r²SCAN, with independent particles run on Al₂Zr₆N [Fm3̄m, No. 225] finished: thin-film extinction coefficient (k) at λ = 365 nm = 2.65, optical constant n of the film at a wavelength of 365 nm = 2.34
r²SCAN with the gap of HSE06, with independent particles run on Ir₄VNbTa₂Ge₄ [I4̄2m, No. 121] finished: thin-film extinction coefficient (k) at λ = 365 nm = 2.38, optical constant n of the film at a wavelength of 365 nm = 4.11
r²SCAN, with independent particles run on HfTa3Ge4As3Se [P4mm] finished: thin-film extinction coefficient (k) at λ = 365 nm = 2.53, optical constant n of the film at a wavelength of 365 nm = 3.87
r²SCAN with the gap of HSE06, with independent particles run on Sr3In4Ga2As6 [P2/m] finished: thin-film extinction coefficient (k) at λ = 365 nm = 2.13, optical constant n of the film at a wavelength of 365 nm = 3.93
r²SCAN with the gap of HSE06, with independent particles run on Cu₂Pb₄Se₅ [P3̄m1, No. 164] finished: thin-film extinction coefficient (k) at λ = 365 nm = 2.88, optical constant n of the film at a wavelength of 365 nm = 3.81
r²SCAN with the gap of HSE06, with independent particles run on Cu2MgO4 [I41/a] finished: thin-film extinction coefficient (k) at λ = 365 nm = 1.69, optical constant n of the film at a wavelength of 365 nm = 3.87
r²SCAN, with independent particles run on Re₂WTi [Fm3̄m, No. 225] finished: thin-film extinction coefficient (k) at λ = 365 nm = 2.97, optical constant n of the film at a wavelength of 365 nm = 3.92
r²SCAN, with independent particles run on Ta3NbMo2C2N4 [Amm2] finished: thin-film extinction coefficient (k) at λ = 365 nm = 2.21, optical constant n of the film at a wavelength of 365 nm = 4.01
r²SCAN with the gap of HSE06, with independent particles run on GaReSi [P4/nmm, No. 129] finished: thin-film extinction coefficient (k) at λ = 365 nm = 1.90, optical constant n of the film at a wavelength of 365 nm = 4.81
r²SCAN, with independent particles run on CoScSi₃ [Cmmm, No. 65] finished: thin-film extinction coefficient (k) at λ = 365 nm = 2.48, optical constant n of the film at a wavelength of 365 nm = 3.08
r²SCAN, with independent particles run on BiPdW₇Ti [P4/nmm, No. 129] finished: thin-film extinction coefficient (k) at λ = 365 nm = 2.81, optical constant n of the film at a wavelength of 365 nm = 3.10
r²SCAN+U, with independent particles run on V₃IrO₈ [Pmmm, No. 47] finished: thin-film extinction coefficient (k) at λ = 365 nm = 1.09, optical constant n of the film at a wavelength of 365 nm = 2.79
r²SCAN with the gap of HSE06, with independent particles run on NiFeHf₂As₂ [I4̄2d, No. 122] finished: thin-film extinction coefficient (k) at λ = 365 nm = 2.48, optical constant n of the film at a wavelength of 365 nm = 4.05
r²SCAN, with independent particles run on Bi₂Rh₂Sr [P2₁/m, No. 11] finished: thin-film extinction coefficient (k) at λ = 365 nm = 1.63, optical constant n of the film at a wavelength of 365 nm = 2.29
r²SCAN with the gap of HSE06, with independent particles run on LuScPt2Sb2 [P-4m2] finished: thin-film extinction coefficient (k) at λ = 365 nm = 2.77, optical constant n of the film at a wavelength of 365 nm = 3.26
r²SCAN+rVV10, with independent particles run on InBa₄O [Cmcm, No. 63] finished: thin-film extinction coefficient (k) at λ = 365 nm = 1.87, optical constant n of the film at a wavelength of 365 nm = 1.60
r²SCAN, with independent particles run on Sr3AuSi5 [P-62m] finished: thin-film extinction coefficient (k) at λ = 365 nm = 2.55, optical constant n of the film at a wavelength of 365 nm = 2.37
r²SCAN+rVV10 with the gap of HSE06, with independent particles run on IrTeSe [Pnma, No. 62] finished: thin-film extinction coefficient (k) at λ = 365 nm = 2.40, optical constant n of the film at a wavelength of 365 nm = 3.86
r²SCAN with the gap of HSE06, with independent particles run on Mg₃SbN [Pm3̄m, No. 221] finished: thin-film extinction coefficient (k) at λ = 365 nm = 1.30, optical constant n of the film at a wavelength of 365 nm = 4.29
r²SCAN, with independent particles run on GaNi₄Ge₃ [Pmc2₁, No. 26] finished: thin-film extinction coefficient (k) at λ = 365 nm = 2.00, optical constant n of the film at a wavelength of 365 nm = 2.70
r²SCAN with the gap of HSE06, with independent particles run on BiSiSe₃ [R3̄, No. 148] finished: thin-film extinction coefficient (k) at λ = 365 nm = 2.17, optical constant n of the film at a wavelength of 365 nm = 4.32